Computed values

compound & space group & system & functional & result \\
\hline
rhombohedral PdNi$_{3}$GeSi$_{3}$ & No. 146 & neutral vacant nickel site ($\mathrm{Va_{Ni}}$), relative to the pure elements, supercell of 32 atoms & DFT (r2SCAN) & E$_{f}$ 0.62 eV \\
tetragonal HfCu$_{4}$Zn$_{4}$ (100) surface & No. 139 & 12.6 Å thick film & hybrid DFT (HSE06) & electronic density of states near the Fermi level (within about 0.2 eV) 0.294 states/eV per atom \\
BaMg4Pd & Pmma & neutral Ba vacancy, 24-atom cell & HISS & electronic density of states near the Fermi level (within about 0.4 eV) 0.480 states/eV per atom \\
tetragonal NbRh$_{2}$Cu & No. 123 & nickel substituting for copper ($\mathrm{Ni_{Cu}}$), 1 out of 8 & hybrid DFT (HSE06) & substitutional energy -0.21 eV \\